Calculations on Pd substituting for Ni (next to 3 Al, 1 Cu, 3 Ni and 4 Ti) in Ti2Ni3CuAl2 [P3m1] (1 in 12) with r2SCAN yield a mean density of states in a window of roughly ±0.4 eV centred on EF of 0.530 states/eV per atom. With r²SCAN+SOC, we obtain for Y2CuSe [R-3m, rhombohedral] a mean density of states in a window of roughly ±0.4 eV centred on EF of 0.697 states/eV per atom. With MACE-MPA-0 (machine-learned potential), we obtain for HfZr4Zn5 [P4/mmm] a K0 of 106 GPa. With rSCAN, we obtain for ScGa2AlN4 [Pm, monoclinic] a formation energy from the elements of -1.19 eV atom⁻¹.